First-principles data

At the r2SCAN+rVV10 level, the reaction N-H* + Si2Cl6 → N-Si(SiCl3)Cl2* + HCl (first ligand exchange; SiCl3 = trichlorosilyl) on Si(100)-(2×1), with one NH2 and one H on each dimer, and every NH2 on the same side of the row (1.18 nm² cell) shows a ΔZPE (adsorbed reactants → transition state) of -0.10 eV, a zero-point energy of the transition state relative to that of the isolated reactants of -0.01 eV, a ZPE(adsorbed pre-reaction complex) − ZPE(separated reactants) of 0.10 eV and a zero-point vibrational energy (ZPVE) correction to the energy of reaction, from separated reactants to separated products of -0.10 eV.